DFT results

Formula & Case & Theory & Remark & Result \\
\hline
amorphous indium gallium zinc oxide with an atomic ratio of In:Ga:Zn = 1:4:1 & Ga atom (bonded to 6 O at 1.89 to 2.08 Å), pristine, quenched model 7 & r²SCAN & such values missed their lab check; a learned potential made the glass; the sign means little, as η is near 1 & quadrupole interaction constant C_Q of the ⁷¹Ga nucleus -11.0 MHz; asymmetry η$_Q$ of the quadrupole coupling tensor 0.96 \\
amorphous In-Ga-Zn oxide (In:Ga:Zn = 1:3:6) & Ga atom (bonded to 4 O; 3.07 Å from the defect) (the lower in coupling of 2 such) at an O vacancy (charge +2; the missing O was bonded to 1 Ga and 2 Zn; nearest metals Zn at 2.3 Å, Zn at 2.4 Å, Zn at 2.9 Å, Ga at 3.0 Å and Ga at 3.1 Å) & HSE06 on r2SCAN geometries & such values missed their lab check; a learned potential made the glass; includes a lasting rearrangement of the glass & quadrupole interaction constant C_Q of the ⁷¹Ga nucleus -18.3 MHz \\
Ga-Zn-O in the amorphous phase (Ga:Zn at. ratio 1:2) & Ga atom (bonded to 4 O; 3.21 Å from the defect) at an O vacancy (charge +2; the missing O was bonded to 1 Ga and 2 Zn; nearest metals Zn at 2.0 Å, Ga at 2.0 Å, Zn at 2.2 Å, Ga at 3.2 Å and Zn at 3.2 Å) & HSE06 on r2SCAN geometries & such values missed their lab check; a learned potential made the glass; includes a lasting rearrangement of the glass & quadrupole interaction constant C_Q of the ⁷¹Ga nucleus 16.9 MHz \\
amorphous In-Ga-Zn oxide (In:Ga:Zn = 2:1:1) & Ga atom (bonded to 4 O; to 5 O without the defect; 2.21 Å from the defect) at an O vacancy (charge +2; the missing O was bonded to 1 In and 2 Ga; nearest metals Ga at 1.7 Å, Ga at 2.2 Å, In at 2.3 Å, Zn at 3.1 Å and In at 3.3 Å) & r²SCAN & such values missed their lab check; a learned potential made the glass; includes a lasting rearrangement of the glass; the sign means little, as η is near 1 & quadrupole interaction constant C_Q of the ⁷¹Ga nucleus -13.6 MHz; asymmetry η$_Q$ of the quadrupole coupling tensor 0.93 \\